Simulation summary

Cs₂RbFeF₆ (110) surface [Fm3̄m], 13.0 Å thick layer by r²SCAN+rVV10 → magnetic moment 0.5 μB per atom
VNi₅As [P4/mmm] by GGA-PBEsol → magnetic moment 0.1 μB per atom
Ti₃RuZn₂, (101) thin film, around 9 Å thick, {310} surface in the parent cubic setting, substitutional Zr on the outermost Ti sites by WC → magnetic moment 0.1 μB per atom
Sc6IrCo5 [Cmmm], (010) surface, 6.6 Å film by GGA-PBEsol (remark: doubtful) → magnetic moment 0.0 μB per atom
K2MnHgCl6 [P-1], (110) surface, 10.8 Å film by HISS (remark: not the ground state) → magnetic moment 0.5 μB per atom
CaIrFeGe2 [I-4m2], (100) surface, 8.1 Å film by SOGGA → magnetic moment 0.4 μB per atom
MnB [Cmcm], (100) surface, 5.8 Å film by r²SCAN → magnetic moment 1.4 μB per atom
Mn₃Sb, (111) thin film, approximately 9 Å thick, with Rh on the outermost Mn sites by rMS-RPBEl → magnetic moment 1.0 μB per atom